Formula	Symmetry	System	Theory	Remark	Result
CuAl2-type Ta2Ni	I4/mcm	Mg substituting for Ta, 1 in 16	optPBE-vdW	-	DOS within ~0.4 eV of E<sub>F</sub> 0.929 states/eV per atom
IrSn<sub>2</sub>	Fm-3m	Nb atom occupying a Sn lattice site, 1 in 16	HSE06	-	DOS within ~0.4 eV of E<sub>F</sub> 0.314 states/eV per atom
BaSr<sub>2</sub>RhO<sub>5</sub>	Immm	Bi atom occupying a Rh lattice site, 1 in 4	PBEsol+DMFT	-	max. long-lived d moment (PM state) 0.040 Bohr magnetons; max. instantaneous d moment 1.052 Bohr magnetons
(10-10)-oriented Hf<sub>2</sub>CuZn<sub>6</sub> surface	P-3m1	9.2 Å film	PBEsol	-	E<sub>vac</sub> − E<sub>F</sub> 4.00 eV
cadmium monoxide	-	(110) film, about 11 Å thick, with Hg for the outermost Cd	LDA	-	E<sub>vac</sub> − E<sub>F</sub> 5.63 eV
Sr<sub>2</sub>RhNi<sub>3</sub>Sb<sub>4</sub>	P-4m2	neutral Ni vacancy (5-fold site), 30-atom cell, from the pure elements	PBEsol	-	formation energy 0.59 eV
tetragonal ZnV<sub>2</sub>O<sub>4</sub>	-	Ni atom occupying a vanadium lattice site, 1 in 8	r2SCAN	not the ground state; doubtful: the cell's symmetry or starting geometry may have kept it from a lower structure	change in average atomic volume -0.285 %
(110)-oriented Nb<sub>2</sub>WMo<sub>6</sub> surface	C2/m	8.4 Å film	PBEsol	-	surface formation energy 3.43 J m-2
GeAsSe	C2/m	-	r2SCAN+D3(BJ)-ATM	doubtful	electron effective mass 0.16 m_0
Pd<sub>4</sub>AuCu	-	(110) film, about 12 Å thick, with Ag for the outermost Au	HSE06	-	DOS within ~0.2 eV of E<sub>F</sub> 0.547 states/eV per atom
Fe3Pt2Ni	P4/mmm	(110) surface, 3.7 Å film	HSE06	doubtful	spin polarization ratio near the Fermi energy -30.83 %
Ag4Al7	C2/m	(001) surface, 6.6 Å film	HSE06	doubtful: it includes the strain energy of another functional's geometry	surface formation energy 0.98 J m-2